First-principles data

formula & symmetry & system & experiment & functional & remark & result \\
\hline
Cs2RbH3 & P-3m1 & - & - & r2SCAN meta-GGA & - & D$_{calc}$ 3.21 g/cm³; E$_{hull}$ (compound itself excluded from the hull) 4 meV/atom; energy of cohesion 1.78 eV per atom \\
La$_{4}$Al$_{3}$ & P6/mmm & wavelength: 350, thickness: 10 & - & DFT (PBEsol) & - & plasma energy (minimum over polarisation directions) 3.09 eV; intermediate-to-maximum principal plasma frequency ratio 1; 350 nm reflectivity 63 %; plasmonic figure of merit −ε′/ε″ at 350 nm 0.93; CIELAB lightness 88; a* (CIE 1976 L*a*b*) -1 \\
LiCo$_{4}$AlO$_{8}$ & F$\bar{4}$3m & - & - & r2SCAN+U & - & shear modulus 103 GPa; tensile modulus 265 GPa \\
SnO$_{2}$ & C2/m & - & SnO2 (rutile, P42/mnm): band gap = 3.59 eV (direct forbidden) & HSE06 hybrid DFT & - & calculated VBM–CBM gap 2.9 eV \\
CaY$_{2}$S$_{3}$ & C2/m & - & - & r2SCAN meta-GGA & - & energy width ΔE of the transparent range above the lowest plasmon resonance 1.42 eV; spectral width of the hyperbolic region 0.00 eV; chroma 82; CIELAB lightness 78; a* (CIE 1976 L*a*b*) 6; CIELAB yellow-blue coordinate b* 82 \\
Ni$_{3}$GaTe$_{2}$(10$\bar{1}$4) & P6$_{3}$/mmc & ISPIN = 1 & - & r2SCAN+rVV10 & - & work function 4.6 eV \\
MnRuSn & Pnma & - & - & Meep, on r2SCAN & - & photomask dense-line image contrast 94.4 %; mask ΔBF between two pitches 6.9 nm \\
LaNb$_{3}$S$_{6}$ & P6$_{3}$22 & temperature: 300 & - & Boltzmann equation in r2SCAN+rVV10 & - & average lattice thermal conductivity at room temperature from the Boltzmann transport equation with r2SCAN 7.76 W m-1 K-1; κ$_{lat}$ along the lowest-conductivity axis (T = 300 K, BTE, r²SCAN) 4.18 W m-1 K-1; lattice thermal conductivity anisotropy ratio κ$_{max}$/κ$_{min}$ at room temperature (BTE, r2SCAN) 2.29; r2SCAN Boltzmann-equation mean phonon linewidth relative to frequency at room temperature 0.53 %; relative coherence contribution to the lattice thermal conductivity at room temperature (BTE, r2SCAN) 1.48 % \\
Cr$_{3}$Si$_{4}$ & I4/mmm & - & - & r2SCAN meta-GGA & - & magnetic moment 0.0 μB per atom \\
Al$_{2}$SiTe & I$\bar{4}$2d & temperature: 300 & - & Boltzmann equation in r2SCAN & - & directionally averaged lattice contribution to the thermal conductivity at room temperature (DFT, r2SCAN) 15.7 W m-1 K-1; κ$_{lat}$ along the lowest-conductivity axis (T = 300 K, BTE, r²SCAN) 14.78 W m-1 K-1; lattice thermal conductivity anisotropy ratio κ$_{max}$/κ$_{min}$ at room temperature (BTE, r2SCAN) 1.09; r2SCAN Boltzmann-equation mean phonon linewidth relative to frequency at room temperature 0.70 %; relative coherence contribution to the lattice thermal conductivity at room temperature (BTE, r2SCAN) 1.00 % \\
ZnTi6N4 & Cmcm & - & - & r2SCAN meta-GGA & - & intrinsic resistivity at 300 K 56 μΩ-cm \\
ZnAlF$_{5}$ & C2/c & - & - & DD-r2SCANH with spin-orbit coupling & - & calculated VBM–CBM gap 11.9 eV \\
Sb$_{4}$O$_{4}$BrF$_{3}$ & P$\bar{1}$ & - & - & r2SCAN+rVV10 & - & ΔE$_{f}$ -1.7 eV per atom \\
Hf$_{2}$TiNb$_{3}$O$_{9}$N$_{3}$ & P2$_{1}$ & - & - & HSEsol & - & ΔE$_{f}$ -2.7 eV per atom \\
K$_{5}$CuO$_{2}$(O$_{2}$) & Cc & temperature: 300 & - & Boltzmann equation in the hybrid HSE06 & relaxed again to a c axis 15% longer than its try's & HSE06 lattice thermal conductivity κ$_{lat}$ at room temperature, averaged over x, y and z 0.97 W m-1 K-1; κ$_{L}$ along the lowest-κ direction at room temperature (HSE06, BTE) 0.80 W m-1 K-1; κ$_{L}$,max/κ$_{L}$,min at room temperature (HSE06, BTE) 1.55; average phonon linewidth-to-frequency ratio at room temperature from the Boltzmann transport equation with HSE06 6.19 %; HSE06 BTE fraction of phonon thermal conductivity arising from intermode tunneling at room temperature 44.78 % \\
MgSn3Se4S2Cl2 & P-3m1 & (01-18) surface & - & r2SCAN+rVV10 & - & surface formation energy 0.3 J/m² \\
KAl3GeSb2 & Pnnm & - & - & HSE06 hybrid DFT & - & ΔE$_{f}$ -0.3 eV per atom \\
MnNi$_{4}$Ga$_{2}$Al & R$\bar{3}$m & - & - & r2SCAN meta-GGA & - & maximum atomic magnetic moment μ$_{max}$ 3.68 Bohr magnetons; J$_{s}$ 0.55 T; abs(P(E$_{F}$)) 29 %; energy of the lowest non-ferromagnetic order relative to the ferromagnetic state 10 meV per magnetic atom \\
WMo$_{2}$O$_{6}$ & P321 & - & - & r2SCAN+U & - & ΔE$_{f}$ -2.1 eV per atom \\
K$_{2}$PrSbS$_{4}$ & P2/c & - & - & r2SCAN+rVV10 & - & volume per atom 27 Å³ per atom \\
YCoN & P4$_{2}$/mmc & - & - & r2SCAN meta-GGA & - & shear modulus 70 GPa; tensile modulus 182 GPa \\
NiAl$_{8}$Ge & P4/mmm & - & - & r2SCAN meta-GGA & - & volume per atom 15 Å³ per atom \\
Sc$_{5}$Se$_{6}$ & C2/m & - & - & r2SCAN, for the best-conducting or the mean polarisation & - & lowest plasmon energy (best-conducting or mean polarization) 1.70 eV \\
Sn$_{4}$Te$_{3}$Se & Pm & - & - & r2SCAN+rVV10 & - & volume per atom 31 Å³ per atom \\